We ran r2SCAN on MoAs2O7 (P21/c) and found that its shear modulus is 15 GPa and its Young modulus is 36 GPa.
When Sc$_2$Al intermetallic (P6$_3$/mmc) is calculated with r2SCAN, the lowest formation energy of an A$_B$ + B$_A$ antisite defect pair is 1.76 eV.
We ran r2SCAN on a (111)-oriented surface of Cu$_2$PtGa intermetallic (P4/mmm) and found that its vacuum work function is 4.91 eV.
We ran r2SCAN on Al$_5$C$_3$N (P6$_3$mc) and found that its density ρ is 3.02 g/cm^3, its decomposition energy ΔE$_d$ (compound minus competing phases) is 55 meV per atom and its cohesive energy per atom is 5.54 eV/atom. Experimentally, it has a density of 3.039 g/cm³ (X-ray density, X-ray diffraction).
When Cu15CdGa4 (P4/mmm) is calculated with PBEsol, the net magnetic moment μ is 0.00 μ_B/atom.
We ran r2SCAN on niobium beryllium boride (Nb$_3$Be$_3$B) (Cmcm) and found that its shear modulus is 145 GPa and its Young modulus is 346 GPa.
We ran RPA, on RPBE's structures on a (100)-oriented surface of FeB-type YPt and found that its E$_{ads}$(H) from the RPA is -0.29 eV.
We ran HSE06 (on a learned potential's structures, which DFT didn't relax again where its forces were small, with any size correction from that potential's own relaxations, and in HSE06's lattice) on Sr3Ta4O12F2 (R-3m) and found that its O vacancy migration barrier along the lowest-energy path (HSE06) is 1.07 eV.